Computed values

Within r2SCAN+U, Tl3Fe2PaO6 [P-3m1] is found to have an E_hull of 131 meV/atom, a volumetric mass density of 7.28 g/cm^3 and a SOC-corrected formation energy of -1.813 eV per atom.

Within r2SCAN+rVV10, rhombohedral C2MgO6Tl2 [R-3, No. 148] is found to have an electron effective mass of 0.73 mₑ.

monoclinic Lu2O11Te4 [C2/c, No. 15] was studied in r2SCAN shifted to the HSE06 gap, where its optical absorption edge at 1 μm⁻¹ (direct transitions only) equals 4.70 eV, its calculated absorption onset relative to the band gap equals 0.08 eV, its optical absorption edge at 10 μm⁻¹ (direct transitions only) equals 4.82 eV, its linear absorption coefficient (direct transitions, 589 nm) equals 0.00 per μm and its limiting efficiency of a 0.5-micrometre-thick solar cell based on the direct absorption spectrum equals 0.0 %.

Within DFT-r2SCAN, monoclinic Co4Ir3Ni2 [C2/m, No. 12] is found to have a formation enthalpy of 0.04 eV per atom.

Within DFT-r2SCAN, orthorhombic O23Rb6Si10 [Amm2, No. 38] is found to have a calculated smallest valence-to-conduction band separation at the same k-point of 5.12 eV.

ZrIrGa2 [Cmcm] was studied in DFT-r2SCAN, where its atomic volume equals 16.6 Å3/atom.

Within DFT-r2SCAN, orthorhombic CoSiZr [Pnma, No. 62] is found to have a magnetic moment per atom of 0.27 Bohr magnetons per atom.

monoclinic CsSe8Tl2U3 [Cm, No. 8] was studied in r2SCAN+rVV10, where its formation enthalpy equals -1.22 eV per atom.

monoclinic Mn2O8PaRb3 [C2, No. 5] was studied in r2SCAN+U, where its Mn atomic magnetic moment μ(Mn) equals 2.32 Bohr magnetons and its Pa atomic magnetic moment μ(Pa) equals 0.07 Bohr magnetons.

NH4Al(CO3)(OH)2 [Pnma] was studied in r2SCAN+rVV10 shifted to the HSE06 gap, where its a-axis refractive index at 589 nm equals 1.59, its refractive index along the b axis at 589 nm equals 1.50 and its refractive index n in the crystallographic c direction at λ = 589 nm equals 1.62.

Within r2SCAN+rVV10, hexagonal As4Ba3Ca3P2 [P-62m, No. 189] is found to have a bulk modulus B of 45 GPa.

Sr2PbSe3 [Immm] was studied in r2SCAN+rVV10, where its average Bader volume per Sr atom equals 19.4 Å^3, its average Bader volume per Pb atom equals 26.2 Å^3 and its average Bader volume per Se atom equals 38.3 Å^3.

Within DFT-r2SCAN, monoclinic F6MgNb [C2/m, No. 12] is found to have an electron mass parallel to the b-axis of 8.9 mₑ and an electron effective mass me* at 8° from c of 11 mₑ.

Within DFT-HSE06, triclinic CaI6Sc2 [P-1, No. 2] is found to have a calculated band gap of 0.97 eV.

Within r2SCAN shifted to the HSE06 gap, tetragonal Ba5O21Tm8Zn4 [I4/m, No. 87] (remark: 4f levels left out) is found to have an optical absorption edge at 1 μm⁻¹ (direct transitions only) of 5.54 eV, a calculated absorption onset relative to the band gap of 0.58 eV, an optical absorption edge at 10 μm⁻¹ (direct transitions only) of 6.10 eV, a linear absorption coefficient (direct transitions, 589 nm) of 0.00 per μm and a limiting efficiency of a 0.5-micrometre-thick solar cell based on the direct absorption spectrum of 0.0 %.

Within DFT-r2SCAN, FeSbTe [P21/c] is found to have a mean net atomic charge of Fe from Bader analysis of 0.09 e, a mean net atomic charge of Sb from Bader analysis of 0.16 e and a mean net atomic charge of Te from Bader analysis of -0.25 e.